First-principles data

Within DD-PBE0 on HSE06 geometries, Fe at the Ga position adjacent to an interstitial Be atom in wurtzite GaN (charge +2, spin 5/2, about Cs symmetry, nucleus: Ga with 4 N at 1.94 to 1.96 Å, 3.22 Å from the atom with the most spin, mean of 2 alike) (remark: the isotropic part lacks core polarization) is found to have an A_iso(⁶⁹Ga) of 5.60 MHz and a Ga-69 dipolar hyperfine constant A_dip (A∥ = A_iso + 2A_dip) of 1.12 MHz. Li at the Ga position adjacent to N at the O position in monoclinic Ga2O3 (charge 0, spin 1/2, on the O site with 3 Ga at a mean 1.91 Å and the Ga site with 6 O at a mean 2.00 Å, about C1 symmetry, nucleus: Ga with 3 O at 1.80 to 1.85 Å and 1 N at 1.94 Å, 1.94 Å from the atom with the most spin) was studied in HSE06 (remark: the isotropic part lacks core polarization), where its A_iso(⁶⁹Ga) equals -98.9 MHz and its Ga-69 dipolar hyperfine constant A_dip (A∥ = A_iso + 2A_dip) equals 3.47 MHz.